Simulation summary

| crystal | space group | system | method | remark | result |
|---|---|---|---|---|---|
| Ag$_{3}$Cd$_{2}$CuGe$_{2}$S$_{4}$Se$_{4}$ | C2 | - | HSE06 | - | enthalpy of mixing ΔH$_{mix}$ from the Fmm2 end members Cu$_{2}$CdGeS$_{2}$Se$_{2}$ and Ag$_{2}$CdGeS$_{2}$Se$_{2}$ 6.014 meV/atom |
| Nb$_{2}$O$_{8}$TiV | Imm2 | - | r2SCAN | - | unit-cell parameter a 6.658 Å; unit-cell parameter b 6.660 Å; cell parameter along the c axis 6.035 Å |
| Cd$_{3}$Mg$_{2}$SSe$_{4}$ | Cm | - | M06-SX | - | calculated band gap E$_{g}$ 2.1 eV |
| La$_{2}$MgSn$_{8}$ | P4/mmm | neutral H at an interstitial site, 33-atom supercell, elemental reference states | HSE06 | doubtful: it includes the strain energy of another functional's geometry | formation enthalpy 0.5 eV |
| CoFeNi$_{3}$ | Cm | - | WC | - | calculated band gap E$_{g}$ 0.0 eV |
| ScBr2I | C2/m | sheet, 1 layer | HSE06+D3 | - | calculated band gap E$_{g}$ 3.9 eV |
| C54 titanium disilicide | Fddd | - | PBEsol | - | average DOS within approximately ±0.2 eV of the Fermi level 0.366 states/eV per atom |
| tetragonal copper cadmium germanium selenide | - | Ag at the Cu position, 1-in-8 replacement | r2SCAN | - | substitution energy E$_{sub}$ 0.3 eV |
| HKTe | P1 | Se at the Te position (3-fold site), 25% Se doping | HSE06 | - | calculated widest DOS gap near the Fermi level E$_{F}$ 1.137 eV; calculated energy gap between occupied and unoccupied states 1.137 eV |
| Al2AsSb | Amm2 | (110) surface, 7.7 Å film | r2SCAN | - | calculated band gap E$_{g}$ 0.0 eV |
| BiGe$_{2}$O$_{10}$Sb$_{3}$ | P1 | - | r2SCAN | - | hole conductivity effective mass (directional harmonic mean) 2.481 m_0; enthalpy of mixing ΔH$_{mix}$ from the Cmc21 end members Bi$_{2}$GeO$_{5}$ and Sb$_{2}$GeO$_{5}$ -4.924 meV/atom |
| Al$_{2}$Fe$_{3}$Si | P6$_{3}$/mmc | - | HSE06 | - | calculated band gap E$_{g}$ 0.0 eV |
| MoN$_{2}$Nb | P$\bar{6}$m2 | neutral vacant Nb site, 36-atom supercell, elemental reference states | optB88-vdW | doubtful: it includes the strain energy of another functional's geometry | formation enthalpy 1.0 eV |
| AgCuK$_{4}$Sb$_{2}$ | C2/m | - | PBEsol | - | volume per atom 32 Å³ per atom |
| GaHPRb | P3m1 | neutral vacant Rb site, 36-atom supercell, elemental reference states | HSE06 | doubtful: it includes the strain energy of another functional's geometry | formation enthalpy 2.4 eV |
| TaWMo2Se8 | Cm | neutral Mo interstitial, 24-atom cell, from the pure elements | r2SCAN | doubtful: it includes the strain energy of another functional's geometry | formation enthalpy 1.6 eV |
| Al$_{3}$CoCuHf$_{3}$Rh | P$\bar{6}$ | - | PBEsol | - | average DOS within approximately ±0.4 eV of the Fermi level 0.426 states/eV per atom |
| L12 Ni3Fe | Pm-3m | Bi substituting for Ni, 1 in 24 | PBEsol | - | unit-cell parameter a 3.534 Å; mean dopant-site bond length (CN = 12) 2.616 Å; relative variation of the volume per atom 4.045 % |
| Cu$_{3}$Ge (tricopper germanide) | I4/mmm | (100)-oriented surface, thickness t = 11.0 Å | r2SCAN+SOC | - | calculated band gap E$_{g}$ 0.0 eV |
| Pb4Sn4Se2TeS5 | Pm | - | sX-LDA | doubtful: it includes the strain energy of another functional's geometry | enthalpy of mixing ΔH$_{mix}$ from the R3m end members Pb$_{2}$Sn$_{2}$SeTe$_{3}$ and Pb$_{2}$Sn$_{2}$SeS$_{3}$ 11.87 meV/atom |
| GaPdRuZr | I$\bar{4}$m2 | - | r2SCAN | - | average DOS within approximately ±0.2 eV of the Fermi level 0.281 states/eV per atom; ⟨v$_{F}$⟩ 6.697 10⁵ m/s |
| AlAu$_{4}$GaY$_{6}$ | I4/mmm | - | LDA | doubtful: it includes the strain energy of another functional's geometry | formation enthalpy -0.8 eV atom⁻¹ |
| In$_{2}$Pd$_{2}$Zn | P4/mbm | - | optPBE-vdW | - | average DOS within approximately ±0.2 eV of the Fermi level 0.252 states/eV per atom |
| (001) Ni$_{4}$P$_{2}$Sr surface | P4$_{2}$/mnm | thickness t = 7.0 Å | HSE06 | - | average DOS within approximately ±0.2 eV of the Fermi level 0.573 states/eV per atom |